Computed values

[r2SCAN meta-GGA] MgPt6Al8 (R-3): resistivity times mean free path along worst axis = 22.5 ×10⁻¹⁶ Ω m²
[r2SCAN meta-GGA] In₂Pd₄YLa (P-6m2, No. 187): field gradient Vzz (In) = 18.1 ×10²¹ V/m², field gradient's asymmetry (In) = 0.00, quadrupole coupling size (In) = 337 MHz, highest NQR line (In) = 56.2 MHz
[r2SCAN meta-GGA] Ga₅Cu₂Y₄ (P2/m, No. 10): electrons per atom (filled shells, Y 4d) = 2.1, band centre from the Fermi level (filled shells, Y 4d) = -2.21 eV, electrons per atom (filled shells, Cu 3d) = 9.7, band centre from the Fermi level (filled shells, Cu 3d) = -3.44 eV, electrons per atom (filled shells, Ga 4s) = 1.2, band centre from the Fermi level (filled shells, Ga 4s) = -6.26 eV
[r2SCAN meta-GGA] Zr₂Hf₃ (Cmcm, No. 63): absorption of a small sphere in water (400 to 700 nm) = 11 μm²/μm³, absorption of a small sphere in water (700 to 1350 nm) = 4.0 μm²/μm³
[r2SCAN meta-GGA] Ti₃La₂BaO₁₀ (Cmcm, No. 63): electrons per atom (filled shells, Ba 5p) = 5.9, band centre from the valence band top (filled shells, Ba 5p) = -10.20 eV, electrons per atom (filled shells, La 5d) = 1.1, band centre from the valence band top (filled shells, La 5d) = -2.57 eV, electrons per atom (filled shells, La 4f) = 0.2, band centre from the valence band top (filled shells, La 4f) = -1.45 eV
[r2SCAN meta-GGA] Pd₁₂HfLa₃ (P4/mmm, No. 123): resistivity times mean free path along worst axis = 30.1 ×10⁻¹⁶ Ω m²
[r²SCAN+U] FePm₂LiO₆ (R-3, No. 148): distance to the next valence band of its spin = 0.19 eV
[r2SCAN meta-GGA] Zn₄Cu₃Pd₂ (C2/m, No. 12): reflectance (450 nm) = 47 %, reflectance (550 nm) = 72 %, reflectance (633 nm) = 84 %, reflectance (650 nm) = 85 %
[HSE06 hybrid DFT] Pd₃Cu₃S₈ (R-3m, No. 166): computed band gap = 0.00 eV
[r²SCAN+rVV10] C₆H₆CdINO₃ (P-1, No. 2): field gradient Vzz (N) = -6.83 ×10²¹ V/m², field gradient's asymmetry (N) = 0.18, quadrupole coupling size (N) = 3.38 MHz, highest NQR line (N) = 2.68 MHz, field gradient Vzz (Cd) = -4.72 ×10²¹ V/m², field gradient's asymmetry (Cd) = 0.66
[r2SCAN meta-GGA] Ir₉Nb₂Ti (P4/mmm, No. 123): states at Fermi level with spin-orbit coupling = 0.43 per eV per atom, cohesive energy with spin-orbit coupling = 6.95 eV/atom
[r²SCAN + SOC] Hg3BeS4 (I-42m): valence spin splitting = 0.00 meV, valence spin splitting coefficient α = 0.21 eV Å, conduction spin splitting = 0.00 meV
[r²SCAN+rVV10] C₁₄H₁₂Cl₃N₅Os (C2/c, No. 15): electron density of states mass = 11 m_e, effective density of conduction states at 300 K = 9.1e+20 per cm³, distance to the next conduction band = 0.00 eV, hole mass = 8.9 m_e, hole density of states mass = 5.6 m_e, effective density of valence states at 300 K = 3.3e+20 per cm³
[r2SCAN meta-GGA] Al₄Zn₂Ba₃ (C2/m, No. 12): states at the Fermi level = 0.46 per eV per atom
[r²SCAN+rVV10] La3PtNTe (P21/m): electrons per atom (filled shells, La 5d) = 1.8, band centre from the Fermi level (filled shells, La 5d) = -2.83 eV, electrons per atom (filled shells, La 4f) = 0.2, band centre from the Fermi level (filled shells, La 4f) = -2.58 eV, electrons per atom (filled shells, Pt 5d) = 8.9, band centre from the Fermi level (filled shells, Pt 5d) = -3.67 eV
[r2SCAN meta-GGA] YRh4B4 (P42/n): quadrupole coupling size (B) = 1.23 MHz, highest NQR line (B) = 0.654 MHz
[r2SCAN meta-GGA] MgTeF₆ (R-3, No. 148): energy above hull = 101 meV/atom, cohesive energy = 3.89 eV/atom, density = 3.86 g/cm³, formation energy with spin-orbit coupling = -2.721 eV/atom
[r²SCAN+rVV10] TlNaB₂Br₈ (R-3, No. 148): hole mass (in the ab plane) = 7.6 m_e, hole mass (along c) = 4.2 m_e
[r2SCAN meta-GGA] AlInY₆ (P4/mmm, No. 123): unscreened plasma energy of free electrons = 2.69 eV, least unscreened plasma energy over polarisations = 2.63 eV, lowest plasmon = 12.57 eV, plasmonic quality −ε1/ε2 at 633 nm = 0.66, sunlight absorbed by an opaque piece = 42 %, daylight through a 10 nm film = 36 %
[r2SCAN meta-GGA] Ca3Ag4Al2 (C2/m): states at the Fermi level = 0.51 per eV per atom
[r2SCAN meta-GGA] Nb₃MgBi₆O₁₈ (P1, No. 1): elastic constant (C11) = 167 GPa, elastic constant (C12) = 24.0 GPa, elastic constant (C13) = 55.6 GPa, elastic constant (C22) = 142 GPa, elastic constant (C23) = 36.3 GPa, elastic constant (C33) = 107 GPa
[r2SCAN meta-GGA] CeBaBS₄ (P2₁/m, No. 11): energy above hull = 3 meV/atom, cohesive energy = 5.24 eV/atom, density = 4.31 g/cm³
[r2SCAN meta-GGA] Pd₄HfSc₃ (R-3m, No. 166): unscreened plasma energy of free electrons = 5.10 eV, least unscreened plasma energy over polarisations = 4.76 eV, lowest plasmon = 11.10 eV, plasmonic quality −ε1/ε2 at 633 nm = 0.81, sunlight absorbed by an opaque piece = 39 %, daylight through a 10 nm film = 58 %
[r2SCAN meta-GGA] ZrAgGaAl (Pmmm): electrons per atom (filled shells, Zr 4d) = 3.4, band centre from the Fermi level (filled shells, Zr 4d) = -2.05 eV, electrons per atom (filled shells, Ag 4d) = 9.7, band centre from the Fermi level (filled shells, Ag 4d) = -5.33 eV, electrons per atom (filled shells, Ga 4s) = 1.1, band centre from the Fermi level (filled shells, Ga 4s) = -6.58 eV